Calculated properties

ullmannite-type IrBiTe was studied in HSE06, where its calculated minimum direct energy gap equals 1.24 eV, its calculated band gap including spin-orbit coupling equals 0.87 eV and its calculated spin-orbit-corrected direct band-gap energy equals 1.12 eV.

Within HSE06, AlYb₂SbO₆ (I4/m) is found to have a calculated minimum direct energy gap of 0.56 eV.

Within r²SCAN, CaAgSb (Pnma) is found to have a calculated minimum direct energy gap of 0.57 eV and a calculated band gap including spin-orbit coupling of 0.11 eV.

Sr₃RaCl₈ (I4/mmm) was studied in HSE06, where its calculated minimum direct energy gap equals 6.50 eV, its calculated band gap including spin-orbit coupling equals 6.50 eV and its calculated spin-orbit-corrected direct band-gap energy equals 6.50 eV.

Within HSE06, Mg₂BaCs₃Br₉ (P-3m1) is found to have a calculated minimum direct energy gap of 4.97 eV, a calculated band gap including spin-orbit coupling of 4.78 eV and a calculated spin-orbit-corrected direct band-gap energy of 4.89 eV.

CuLi₂K₃F₈ (P-3m1) was studied in HSE06, where its calculated minimum direct energy gap equals 2.19 eV.

AgBaSbSe₃ (C2/c) was studied in HSE06, where its calculated minimum direct energy gap equals 1.76 eV, its calculated band gap including spin-orbit coupling equals 1.72 eV and its calculated spin-orbit-corrected direct band-gap energy equals 1.74 eV.

Within HSE06, Na8Si7O18 (R-3m) is found to have a calculated minimum direct energy gap of 6.65 eV and a calculated band gap including spin-orbit coupling of 6.50 eV.

Rb2NaNp3O12 (R-3m) was studied in HSE06, where its calculated minimum direct energy gap equals 2.72 eV, its calculated band gap including spin-orbit coupling equals 2.31 eV and its calculated spin-orbit-corrected direct band-gap energy equals 2.31 eV.

AgCu3F7 (C2/m) was studied in r2SCAN+U, where its calculated minimum direct energy gap equals 1.49 eV.

C₂₈H₃₄ (P-1) was studied in HSE06, where its calculated minimum direct energy gap equals 3.92 eV and its calculated band gap including spin-orbit coupling equals 3.86 eV.

InRa₂SbO₆ (Fm-3m) was studied in HSE06, where its calculated minimum direct energy gap equals 2.18 eV, its calculated band gap including spin-orbit coupling equals 2.18 eV and its calculated spin-orbit-corrected direct band-gap energy equals 2.18 eV.